First-principles data

Task: estimate the DFT (PBE) result for Ni$_3$CoTi$_2$Si$_6$ (Amm2).
Answer: mean density of states in a window of roughly ±0.4 eV centred on E$_F$ 0.325 states/eV per atom